Simulation summary

r2SCAN-L predicts that tetragonal SnTi2 [I4/mmm] (+2.4% shear strain between [001] and [100]) has a density of states within about 0.2 eV of the Fermi energy of 1.121 states/eV per atom, a mean Fermi velocity ⟨vF⟩ of 1.803 10⁵ m/s, an energy relative to the unstrained structure of 3.088 meV/atom and a shearing stress (τ) of 2.243 GPa. LDA gives trigonal Ta2CN [P-3m1] a density of states within about 0.2 eV of the Fermi energy of 0.457 states/eV per atom. r2SCAN+rVV10 gives rhombohedral GaRuSr2 [R3m] (-0.75% biaxial strain in the (0001) plane) a density of states within about 0.2 eV of the Fermi energy of 0.767 states/eV per atom, a mean Fermi velocity ⟨vF⟩ of 3.963 10⁵ m/s, an energy relative to the unstrained structure of 1.339 meV/atom and an avg. in-plane stress (+ = tension) of -0.915 GPa. WC predicts that tetragonal Ga5CoHf [P4/mmm] has a density of states within about 0.2 eV of the Fermi energy of 0.360 states/eV per atom. rSCAN gives rhombohedral NiTi3Ta2 [R-3m] a density of states within about 0.2 eV of the Fermi energy of 0.935 states/eV per atom. PBEsol predicts that rutile-type RuO2 (+1% uniaxial strain along [100]) has a density of states within about 0.2 eV of the Fermi energy of 0.588 states/eV per atom, a Drude plasma energy ħω_p averaged over directions of 3.643 eV, a (ρλ)_avg over directions of 11.65 10⁻¹⁶ Ω m², an energy relative to the unstrained structure of 0.275 meV/atom and a uniaxial normal stress (compression negative) of 0.892 GPa. In experiments on unstrained RuO2 (P42/mnm), the plasma energy is 5.22 eV (Drude term of Drude-Lorentz fit, bulk). WC gives orthorhombic SnAlAgSc [Pmmm] (on the lattice of ScAgGaSn) a density of states within about 0.2 eV of the Fermi energy of 0.356 states/eV per atom and a mean Fermi velocity ⟨vF⟩ of 7.082 10⁵ m/s. PBEsol+SOC gives tetragonal Bi2Zr2Sc4ON [I4/mmm] a density of states within about 0.2 eV of the Fermi energy of 0.874 states/eV per atom. r²SCAN predicts that cubic CoRuW6 [Pm-3] has a density of states within about 0.2 eV of the Fermi energy of 1.042 states/eV per atom. vdW-DF3-opt1 gives NiAs-type TiAs a density of states within about 0.2 eV of the Fermi energy of 0.808 states/eV per atom and a mean Fermi velocity ⟨vF⟩ of 2.965 10⁵ m/s. r²SCAN gives trigonal Sn2In2Ca [P-3m1] a density of states within about 0.2 eV of the Fermi energy of 0.216 states/eV per atom, a Drude plasma energy ħω_p averaged over directions of 2.827 eV, an intraband plasma energy for polarisation parallel to the basal plane of 3.164 eV, an intraband plasma energy for polarisation parallel to the c axis of 1.988 eV, a (ρλ)_avg over directions of 42.89 10⁻¹⁶ Ω m² and a (ρλ)_ab of 34.96 10⁻¹⁶ Ω m². HSE06 predicts that trigonal Mo4Ta2Nb3 [P-3m1] (remark: doubtful) has a density of states within about 0.2 eV of the Fermi energy of 0.633 states/eV per atom. HSE06 gives MgRuGa [I4mm] a density of states within about 0.2 eV of the Fermi energy of 0.281 states/eV per atom, a mean Fermi velocity ⟨vF⟩ of 6.755 10⁵ m/s, a Hill shear modulus of 66.13 GPa, a Hill Young's modulus EH of 159.4 GPa, an elastic modulus C11 of 215.3 GPa and an elastic modulus C12 of 86.65 GPa. r²SCAN gives orthorhombic NbHfCo4Si4 [Cmmm] (+2.4% uniaxial strain along [100], other dimensions held) a density of states within about 0.2 eV of the Fermi energy of 0.449 states/eV per atom, an energy relative to the unstrained structure of 8.805 meV/atom and a uniaxial normal stress (compression negative) of 8.785 GPa. vdW-DF-C09 gives orthorhombic AuRhLa2 [Amm2] a density of states within about 0.2 eV of the Fermi energy of 0.643 states/eV per atom and a mean Fermi velocity ⟨vF⟩ of 4.585 10⁵ m/s. rMS-RPBEl gives orthorhombic AuPdPtMg [Pmmm] a density of states within about 0.2 eV of the Fermi energy of 0.595 states/eV per atom and a mean Fermi velocity ⟨vF⟩ of 4.816 10⁵ m/s. PBEsol predicts that tetragonal La2Cd2Sb2N [I4/mmm] has a density of states within about 0.2 eV of the Fermi energy of 0.382 states/eV per atom, a Hill shear modulus of 30.02 GPa, a Hill Young's modulus EH of 77.31 GPa, an elastic modulus C11 of 95.35 GPa, an elastic modulus C12 of 55.57 GPa and an elastic modulus C13 of 29.60 GPa. r²SCAN predicts that BAl3Sb4 [R3m] (at 0.5 GPa) has a density of states within about 0.2 eV of the Fermi energy of 0.029 states/eV per atom. rev-vdW-DF2 predicts that GaPbS [R-3m] has a density of states within about 0.2 eV of the Fermi energy of 0.581 states/eV per atom. AM05 predicts that Mo2MnVPt4 [Cmmm] has a density of states within about 0.2 eV of the Fermi energy of 0.845 states/eV per atom, a near-EF spin polarization of 8.53 % and a largest on-site spin moment of 2.963 Bohr magnetons. HSE12s predicts that BaGeO [R-3m] has a density of states within about 0.2 eV of the Fermi energy of 0.237 states/eV per atom. r²SCAN gives trigonal SnCo2Si2 [P-3m1] a density of states within about 0.2 eV of the Fermi energy of 0.343 states/eV per atom. PBEsol gives Zr3N2 [R-3m] (+2.4% uniaxial strain along [1-100], other dimensions held) a density of states within about 0.2 eV of the Fermi energy of 0.582 states/eV per atom, an energy relative to the unstrained structure of 8.731 meV/atom and a uniaxial normal stress (compression negative) of 8.019 GPa. LDA predicts that rhombohedral Ir3CoTa2 [R-3m] has a density of states within about 0.2 eV of the Fermi energy of 1.296 states/eV per atom.